OFR2 run on AuZn₅ (space group #216) finished: mean atomic volume = 14.5 Å³/atom